First-principles data

Ru(0001), with a full layer of H in fcc hollows, surface Ru atom (bonded to 4 H and 9 Ru; 0.1 Å above the adsorbate-free surface's top heavy atom) beside intact adsorbed NH2, coverage 0.99 per nm² by r²SCAN ΔSCF on r²SCAN+rVV10 geometries (remark: at best metastable, as a reacted form is lower; a bond of the surface opens) => Ru 3d5/2 core-level binding energy (CLBE, Fermi-level reference, aligned to one measured peak) 279.97 eV, binding energy offset of the ruthenium 3d5/2 photoemission peak from the substrate's own peak -0.03 eV, Ru 3d5/2 initial-state shift vs. the substrate line -0.13 eV, Ru 3d5/2 XPS shift due to final-state effects, measured from the substrate's own peak 0.10 eV